amorphous InGaZnO4, reaction Ga-O + NH3 → Ga-NH2 + H-O of one molecule with one Ga-O bond, at one 1.84 Å bond picked as typical, with the attacked Ga bonded to 4 O, and the leaving O to 2 Ga and 1 Zn at angles of 111° and 113° to the bond, with the molecule beside it, before it reacts | r2SCAN+rVV10 (remark: a learned potential made the glass; other bonds change too) | Ga(attacked)–O(leaving) distance: 1.87 Å | Ga(attacked)–N(molecule) distance: 2.88 Å | distance between the N of the molecule and the transferred H: 1.04 Å | distance between the leaving O and the transferred H: 2.62 Å